First-principles data

Y₂ZnSe₄ spinel was studied in r²SCAN+rVV10, where its net magnetic moment μ equals 0.00 μB per atom.

The (001) surface of YbTi8O6 (P2/m) was studied in r2SCAN, where its surface energy equals 1.15 J m⁻².

Within HSE06+D3, HgMo2Te4 (P-3m1) is found to have an average volume per atom of 23.9 Å³ per atom.

Within r2SCAN, Ba2Sc6Te9 (P-62m) is found to have a bulk modulus B_0 of 42 GPa.

Within r2SCAN, Sr₂₄B₇N₂₃ (P4mm, tetragonal) is found to have a calculated band gap of 0.30 eV.

GdBi₇In₈S₂₄ (Cm, monoclinic) was studied in HSE06, where its calculated band gap equals 2.01 eV.

Within r2SCAN, RbTa₈C₄O₂Se₆ (P3̄m1, trigonal) is found to have a net magnetic moment μ of 0.00 μB per atom.

TiNbC₂ (R3̄m, rhombohedral) was studied in r2SCAN, where its formation energy equals -0.84 eV per atom.

Within r²SCAN+rVV10, the (21-31) surface of La3AsSe3 (R3c) (remark: may be polar) is found to have a surface energy of 0.99 J m⁻².

Within r2SCAN, CuAlSi₂O₆ (C2/c, monoclinic) is found to have a net magnetic moment μ of 0.00 μB per atom.

SrSnF6 (P-31c) was studied in rev-vdW-DF2, where its formation energy equals -3.15 eV per atom.

TlCrO4Cl (P4/n) was studied in r²SCAN+U, where its G equals 10 GPa and its Young's modulus equals 27 GPa.

Ag₃TaTe₃Se (R3m, rhombohedral) was studied in r2SCAN, where its formation energy equals -0.33 eV per atom.

HoWO4Br (P-1) was studied in r2SCAN, where its formation energy equals -2.76 eV per atom.

Hf₁₈Si₁₁N₂₂ (P6̄2m, hexagonal) was studied in r2SCAN, where its bulk modulus B_0 equals 183 GPa.

Within r2SCAN, Nᵢ in Sc₅PdGe₂ (Cmcm, orthorhombic) is found to have an E_bind (single N interstitial) of 3.64 eV, a ΔV on adding one N atom of -4.9 Å³ and a ΔM_tot of the cell on adding one N atom of 0.00 Bohr magnetons.